Calculated properties

With DFT-HSE06, we obtain for Cl incorporated on the Se sublattice (Cl$_{Se}$) in monoclinic arsenic selenide (P2$_{1}$/c, monoclinic) (Wyckoff position 4e, coordinated by 2 As at 2.41 Å on average) (remark: this method missed its lab check on levels) a zero-phonon line energy E$_{ZPL}$ for capture of a hole by the defect with charge 0 of 1.08 eV, a Franck–Condon relaxation energy on hole trapping by the 0 charge state of 0.53 eV, a mean phonon energy ħω for hole capture at q = 0 of 12 meV, a lower bound on the Huang–Rhys factor S for hole capture in charge state 0 of 43.1, a classical NMP hole-capture barrier (initial charge state 0) of 0.14 eV and an emission peak energy for radiative hole capture in charge state 0 of 0.55 eV. With DFT-r2SCAN, we obtain for H in an interstitial position (H$_{i}$) in Ti$_{2}$AlC (P6$_{3}$/mmc, hexagonal) (lowest-energy site, H coordinated by 1 Al and 3 Ti) (remark: rough, from a coarse k-mesh) a trace of the relaxation volume tensor of -0.2 Å^3.